hexagonal La2O3 in P-3m1, N on O's site next to N on O's site, charge -1, spin 1/2, on the O site with 6 La at a mean 2.73 Å and the O site with 4 La at a mean 2.39 Å, about Cs symmetry, nucleus: La with 6 O at 2.37 to 2.80 Å and 1 N at 2.74 Å, 2.74 Å from the atom with the most spin; HSE06 (remark: this charge is never the stable one; the isotropic part lacks core polarization); principal ¹³⁹La hyperfine value (smallest in size) -17.5 MHz; principal ¹³⁹La hyperfine value (middle in size) -19.6 MHz; principal ¹³⁹La hyperfine value (largest in size) -24.3 MHz